First-principles data

- SrAg5In (I-4m2): SevenNet-l3i5 (machine-learned potential) bulk modulus B0 60 GPa
- Ba₂SrCa₃Mg₆ intermetallic (C2/m, No. 12): SevenNet-0 (machine-learned potential) bulk modulus B0 19 GPa
- NbIr2Ga (I4/mmm): DFT-PBEsol bulk modulus B0 269 GPa
- TaAs2 (P6422): DFT-PBEsol bulk modulus B0 160 GPa
- Ca₃GaN₃ (calcium gallium nitride) (P4/mmm, No. 123): DFT-PBEsol bulk modulus B0 78 GPa
- ScW₅ intermetallic (Cmmm, No. 65): DFT-HSE06 bulk modulus B0 253 GPa
- Zn₄Hg₂SeTe₅ (P3m1, No. 156): PET-OMAD-S (machine-learned potential) bulk modulus B0 46 GPa
- VReP₂ (vanadium rhenium phosphide) (P3̄m1, No. 164): PET-OMat-S (machine-learned potential) bulk modulus B0 173 GPa
- NiZn2Si (I4/mmm): DFT-HSE06 bulk modulus B0 126 GPa
- GaIn₃P₂Sb₂ (C2, No. 5): DFT-PBEsol bulk modulus B0 56 GPa
- PbSnSi₂O₈ (Cmm2, No. 35): DFT-HSE06 bulk modulus B0 226 GPa
- GaAl₄N₄As (Imm2, No. 44): PET-MAD-S 1.6 (machine-learned potential) bulk modulus B0 161 GPa
- TiRuAl₂ intermetallic (F4̄3m, No. 216): PET-OMat-S (machine-learned potential) bulk modulus B0 162 GPa
- Sr₂Li₂HfSe₅ (strontium lithium hafnium selenide) (C2/m, No. 12): DFT-PBEsol bulk modulus B0 43 GPa
- Y₂HfN (yttrium hafnium nitride) (Immm, No. 71): PET-OMat-S (machine-learned potential) bulk modulus B0 76 GPa
- NiAgBi₄ intermetallic (P4/mmm, No. 123): DFT-PBEsol bulk modulus B0 72 GPa